Calculated properties

cubic Mo1 Pt1 Ti1 V1 [F4̄3m, #216]; SG4; cell volume per atom 14.5 Å³/atom